{"formula": "Ta2CrMn3", "sg": "R-3m", "case": "spins 120° order", "xc": "PBEsol", "volume [Å³/atom]": 13}
{"formula": "triclinic C10H12N2O8S2", "sg": "P-1, no. 2", "case": "biaxial ε_∥ = -1%, (001) plane", "xc": "rVV10", "energy relative to the unstrained cell [meV/atom]": 0.110, "mean in-plane stress, positive in tension [GPa]": -0.193}
{"formula": "hexagonal Al3NiCoIrZr3", "sg": "P-62m, no. 189", "xc": "HSE06", "remark": "doubtful: it includes the strain energy of another functional's geometry", "formation energy [eV/atom]": -0.8}
{"formula": "tetragonal AlCo4Ni3", "sg": "P4/mmm, no. 123", "case": "in the Ti3Co4Al lattice", "xc": "PBEsol", "calculated band gap [eV]": 0.0}